Computed values

crystal, symmetry, case, method, volume per atom [A^3/atom]
CsKSe, "F-43m, No. 216", -, DFT (PBEsol), 42.5
CuSiO3 (copper metasilicate), "R-3, No. 148", -, DFT (PBEsol), 8.9
ordered Mg0.8Zn0.2Se, "R3m, No. 160", -, HSE06 hybrid DFT, 25.7
Cs6OTe2, "P-3m1, No. 164", -, DFT (PBEsol), 40.7
Sc4Au6CuAg, I4mm, -, DFT (PBEsol), 17.5
CdZn4Te5, P3m1, -1% biaxial strain in the (0001) plane, r2SCAN meta-GGA, 29.4
AlC2Nb2Ti, "P63mc, No. 186", -, r2SCAN meta-GGA, 13.3
AlGeMn2, "I4mm, No. 107", -, DFT-LDA, 12.7